AgHg2InTe4 (space group I-42m), (001) surface, ending in half a plane of Hg over 2 Te by r2SCAN+rVV10 => direction-averaged surface stress (tensile positive) 0.4 N/m
Al7Ba2Si (space group P-4m2), (001)-oriented surface, top layer a half layer of Ba, then Al and AlSi by r²SCAN => work function Φ 2.56 eV